DFT results

A pair of carbon and nitrogen interstitials in molybdenum (Im-3m) (108-site supercell) was studied in RPBE on rescaled r2SCAN geometries (remark: not checked against measurements; the interaction reaches far, so further shells and periodic images may matter), where its E_bind for the most energetically favourable geometry found (positive if bound) equals 0.343 eV. Within RPBE on rescaled r2SCAN geometries, the substitutional Mn-P pair (both on Cu sites) in copper (Fm-3m) (108-site supercell) (remark: the same calculation in r2SCAN missed its lab check on indium's pairs in Cu and Ag) is found to have an E_bind for the most energetically favourable geometry found (positive if bound) of 0.104 eV. Within RPBE on rescaled r2SCAN geometries, the W-N pair (W on Ru's site and interstitial N) in Ru (P63/mmc) (96-site supercell) (remark: not checked against measurements) is found to have an E_bind for the most energetically favourable geometry found (positive if bound) of 0.309 eV. Within r2SCAN, the Pt-O complex (substitutional Pt and off-center substitutional O on two Ni sites) in nickel monosilicide (Pnma) (MnP type structure, 96-site supercell, 2.98 Å apart, on lattice sites 3.85 Å apart, sharing 2 host neighbours, O beside 3 Si) (remark: not checked against measurements; may include binding to the vacancy beside O; the interaction reaches far, so further shells and periodic images may matter) is found to have a binding energy Eb (positive values indicate an attractive interaction) of 0.041 eV.